TASK on r²SCAN geometries predicts that 4H-SiC (P63mc) with N on 2.78% of the Si sites (1.3×10²¹ cm⁻³) (periodic array of neutral dopants, site beside 4 C (quasi-cubic), at the undoped r2SCAN lattice, site symmetry m, no spin-orbit coupling) (remark: not checked against measurements; another form is close in energy, and other methods may prefer it; the valence band edge is ill-defined) has a calculated mean energy of the majority-spin N p level in the gap (above the valence band edge) of 1.04 eV, a calculated bottom of the majority-spin N p level in the gap (above the valence band edge) of 0.74 eV, a calculated top of the majority-spin N p level in the gap (above the valence band edge) of 1.19 eV, a filling of the majority-spin N p level in the gap of 100 % and a share on N of the majority-spin N p level in the gap of 34 %.
HSE06 on r²SCAN geometries predicts that N-substituted 4H-SiC (P63mc, 6.25% of Si atoms replaced, dopant density 3.0×10²¹ cm⁻³) (ordered array of neutral impurities on quasi-cubic (k) sites, 4 nearest-neighbor C, pure host's r2SCAN lattice, local symmetry C_1h, spin-orbit coupling neglected) (remark: not checked against measurements; another form is close in energy, and other methods may prefer it; the valence band edge is ill-defined) has a calculated mean energy of the majority-spin N p level in the gap (above the valence band edge) of 0.73 eV, a calculated bottom of the majority-spin N p level in the gap (above the valence band edge) of 0.59 eV, a calculated top of the majority-spin N p level in the gap (above the valence band edge) of 1.00 eV, a filling of the majority-spin N p level in the gap of 100 % and a share on N of the majority-spin N p level in the gap of 30 %.
r²SCAN gives N-doped diamond (Fd-3m) with [N] = 2.8×10²¹ cm⁻³ (1.56 at.% on C sites) (ordered neutral dopants, r2SCAN lattice parameters of the pristine host, site symmetry 3m, spin-orbit coupling neglected) (remark: not checked against measurements) a calculated mean energy of the majority-spin N p level in the gap (above the valence band edge) of 2.30 eV, a calculated bottom of the majority-spin N p level in the gap (above the valence band edge) of 2.01 eV, a calculated top of the majority-spin N p level in the gap (above the valence band edge) of 2.45 eV, a filling of the majority-spin N p level in the gap of 100 % and a share on N of the majority-spin N p level in the gap of 28 %.
TASK on r²SCAN geometries predicts that the 3C polytype of SiC (F-43m) in which nitrogen substitutes for 1.56% of the silicon atoms (7.6×10²⁰ dopants per cm³) (ordered neutral dopants, r2SCAN lattice parameters of the pristine host, site symmetry 3m, spin-orbit coupling neglected) (remark: not checked against measurements) has a calculated mean energy of the majority-spin N p level in the gap (above the valence band edge) of 1.09 eV, a calculated bottom of the majority-spin N p level in the gap (above the valence band edge) of 0.89 eV, a calculated top of the majority-spin N p level in the gap (above the valence band edge) of 1.17 eV, a filling of the majority-spin N p level in the gap of 100 % and a share on N of the majority-spin N p level in the gap of 34 %.